{"compound": "(101) surface of α-cristobalite SiO2 with 4.9 Q³ silanols/nm²", "system": "band of the O-H stretch of hydrogen-bonded OH bonded to Si (one mode per cell) at the reacting site before the step O-HfCl3* + H2Se → O-HfCl2(SeH)* + HCl (earlier: HfCl4 binds at O-H and loses Cl as HCl), 1.6 nm² per periodic cell", "method": "r²SCAN+rVV10", "remark": "not checked against measurements", "infrared intensity per cell for polarization perpendicular to the surface [km/mol]": 110}